First-principles data

rhombohedral Mg$_{4}$HfTa$_{3}$N$_{8}$ (R$\bar{3}$m); r2SCAN meta-GGA; ΔE$_{f}$: -1.36 eV atom⁻¹
orthorhombic ScPd$_{6}$Cu$_{5}$ (Cmmm); r2SCAN meta-GGA; 3d orbital population per Sc atom (occupied states): 1.7; barycentre of the filled part of the Sc 3d band referenced to the Fermi energy: -3.13 eV; 4d orbital population per Pd atom (occupied states): 9.4; barycentre of the filled part of the Pd 4d band referenced to the Fermi energy: -2.96 eV; 3d orbital population per Cu atom (occupied states): 9.8; barycentre of the filled part of the Cu 3d band referenced to the Fermi energy: -2.20 eV
ZnGa2Al3 (P-1); r2SCAN meta-GGA; orbital-resolved DOS at E$_{F}$ for Zn 3d (eV⁻¹ per Zn atom): 0.014; orbital-resolved DOS at E$_{F}$ for Ga 4s (eV⁻¹ per Ga atom): 0.12; orbital-resolved DOS at E$_{F}$ for Ga 4p (eV⁻¹ per Ga atom): 0.26; orbital-resolved DOS at E$_{F}$ for Al 3p (eV⁻¹ per Al atom): 0.24
triclinic C$_{13}$H$_{9}$I$_{4}$N (P$\bar{1}$); r²SCAN+rVV10; mean atoms-in-molecules (AIM) charge on C: 0.08 e; mean atoms-in-molecules (AIM) charge on H: 0.11 e; mean atoms-in-molecules (AIM) charge on N: -1.37 e; mean atoms-in-molecules (AIM) charge on I: -0.14 e
ZnCrTeO6 (P-31c); r2SCAN meta-GGA; average on-site plus induced spin moment μ$_{s}$ per Cr: 2 μB
hexagonal Zr$_{6}$IrSe$_{2}$ (P$\bar{6}$2m); r2SCAN meta-GGA; real part of the dielectric constant at a wavelength of 633 nm: -2.6; ε″(633 nm): 27
monoclinic Cs$_{2}$ZnBiH (P2$_{1}$/m); r²SCAN+rVV10; shortest Zn–H distance: 1.68 Å; shortest Zn–Bi distance: 2.69 Å; shortest Cs–H distance: 3.21 Å
monoclinic Na$_{4}$BeCl$_{6}$ (Cc); r²SCAN+rVV10; shortest Be–Cl distance: 2.01 Å; shortest Na–Cl distance: 2.61 Å
orthorhombic SrAu$_{2}$SnS$_{4}$ (I222); r²SCAN+rVV10; average electron effective mass: 0.42 m₀
monoclinic NaLiZn$_{3}$O$_{4}$ (Cm); r2SCAN meta-GGA; splitting of the top two valence bands: 0.00 eV
orthorhombic lanthanum diarsenide (Cmce); r²SCAN+rVV10; abs. cross section per particle volume (small sphere in water, 400–700 nm): 19 μm²/μm³; abs. cross section per particle volume (small sphere in water, 700–1350 nm): 6.3 μm²/μm³
tetragonal Co$_{2}$Pd$_{2}$AsP (P4mm); r2SCAN meta-GGA; compression modulus: 181 GPa
monoclinic CeAg₂HgCl₈ (P2/m); r²SCAN+SOC; valence-band spin splitting: 0.00 meV; valence-band spin-splitting coefficient α: 0.00 eV Å; conduction-band spin splitting: 0.00 meV; k-linear conduction-band spin-splitting coefficient: 0.00 eV Å
monoclinic Ba$_{6}$TeSe$_{5}$ (C2/m); r²SCAN+rVV10; electron mass 12° off the [10$\bar{1}$] direction: 0.41 m₀; m$_{e}$* perpendicular to that axis: 0.42 m₀
hexagonal Rb$_{3}$TcF$_{8}$ (P6$_{3}$mc); r2SCAN meta-GGA; electron effective mass along [001]: 27 m₀
trigonal TlBiMgBr$_{6}$ (P$\bar{3}$1c); r²SCAN+rVV10; electron effective mass m$_{n}$* (density of states): 3.0 m₀; conduction-band effective DOS at 300 K: 1.3e+20 per cm³; energy of the next conduction band above the lowest one: 0.00 eV; m$_{h}$*: 1.2 m₀; m$_{dh}$*: 1.1 m₀; N$_{V}$ (300 K): 2.8e+19 per cm³
monoclinic CsK$_{2}$Tl$_{3}$F$_{6}$ (C2/m); r²SCAN shifted to the HSE06 gap; photon energy at which the direct absorption coefficient reaches 1 μm⁻¹: 4.36 eV; theoretical absorption onset relative to the band gap: 0.03 eV; photon energy at which the direct absorption coefficient reaches 10 μm⁻¹: 4.84 eV; direct-transition absorption coefficient α(589 nm): 0.00 per μm; ideal solar conversion efficiency of a 0.5 micron thick PV cell without phonon-assisted absorption: 0.0 %
tetragonal Y$_{2}$Ni$_{2}$Sb (P4/mbm); r2SCAN meta-GGA (remark: metallic, and in good metals electrons carry most of the heat); ratio of bulk modulus to shear modulus: 2.48; longitudinal sound velocity v$_{L}$: 4.50 km/s; transverse wave speed c$_{T}$: 2.30 km/s; average sound speed v$_{avg}$: 2.58 km/s; Debye temperature: 284 K; glass limit of κ$_{lat}$: 0.69 W/mK
orthorhombic Mn$_{3}$C$_{2}$ (Pnma); r2SCAN meta-GGA; compression modulus: 178 GPa
monoclinic Ti$_{4}$W$_{2}$Ga$_{3}$C$_{3}$ (C2/c); r2SCAN meta-GGA; EFG V$_{zz}$ (W): 5.25 ×10²¹ V/m²; W quadrupolar asymmetry parameter η$_{Q}$: 0.49
K2Mg(SO4)2·6H2O (P21/c); r2SCAN meta-GGA; 3p orbital population per K atom (occupied states): 6.0; DOS-weighted average of E − E$_{VBM}$ over occupied K 3p states: -10.95 eV; 1s orbital population per H atom (occupied states): 0.4; DOS-weighted average of E − E$_{VBM}$ over occupied H 1s states: -6.72 eV; 3p orbital population per S atom (occupied states): 1.2; DOS-weighted average of E − E$_{VBM}$ over occupied S 3p states: -5.52 eV
monoclinic NaV$_{2}$SbO$_{8}$ (C2/m); r2SCAN meta-GGA; m*$_{h}$,b: 1.4 m₀; hole mass 19° off [101]: 1.7 m₀
monoclinic CuAlW$_{2}$O$_{8}$ (P2/c); r2SCAN meta-GGA; C$_{46}$: -3.3 GPa
Ag6Au5 (C2/m); r2SCAN meta-GGA; unscreened intraband plasma energy: 6.90 eV; smallest principal Drude plasma energy ħω_p: 5.60 eV; negative of the ratio of the real to the imaginary part of the permittivity at 633 nm: 2.3; solar absorptance of an opaque sample: 22 %; fraction of daylight transmitted by a 10-nm-thick film: 49 %; spectral extent of optical hyperbolicity: 0.00 eV